First-principles data

Crystal; Symmetry; System; Method; Remark; Result
Co3Si(100) slab; I4/mmm; 7.1 Å thick film; optB86b-vdW; -; work function φ 5.0 eV
Hf4ZrCo5; P4/mmm; -; PBEsol; doubtful; magnetic moment per atom 0.3 Bohr magnetons per atom